First-principles data

We ran optB86b-vdW on monoclinic CdHgZnSe₃ (space group Cm, monoclinic) (remark: doubtful: it includes the strain energy of another functional's geometry) and found that its formation energy is -0.4 eV per atom.
When orthorhombic ZrTiNb₂Si₈ (space group C222, orthorhombic) is calculated with PET-OMat-S (machine-learned potential), the transverse speed of sound in a polycrystal is 4.765 km/s and the elastic Debye temperature is 634.0 K.
We ran r2SCAN on Cd2AlIn3O8 (space group R-3m) and found that its shear modulus (Hill average) is 54.24 GPa, its Young's modulus (Hill average) is 145.6 GPa, its energy of mixing from CdIn2O4 and CdAl2O4 in the Fd-3m structure is 29.54 meV/atom, its Poisson's ratio (Hill average) is 0.342, its longitudinal speed of sound in a polycrystal is 5.843 km/s and its transverse speed of sound in a polycrystal is 2.864 km/s.
When tetragonal Cr₄Fe₅ (space group I4/mmm, tetragonal) is calculated with PBEsol, the density of states within about 0.2 eV of the Fermi level is 0.926 states/eV per atom, the spin polarisation near the Fermi level is 15.05 %, the shear modulus (Hill average) is 111.8 GPa, the Young's modulus (Hill average) is 290.2 GPa, the elastic constant C11 is 358.8 GPa and the elastic constant C12 is 175.2 GPa.
We ran HSE06 on tetragonal LuMnRuSi₂ (space group I-4m2, tetragonal) and found that its net magnetic moment is 0.6 μB per atom.
When monoclinic Ta₂MoGe₂Si₄ (space group C2, monoclinic) is calculated with r2SCAN, the density of states within about 0.4 eV of the Fermi level is 0.295 states/eV per atom.
When a 2D sheet of 2H-VS₂ (thickness of 4 layers) is calculated with rev-vdW-DF2, the net magnetic moment is 0.3 μB per atom.
We ran SevenNet-0 (machine-learned potential) on rhombohedral Nb₂V₃Mo₂ (space group R-3m, rhombohedral) and found that its bulk modulus is 197 GPa.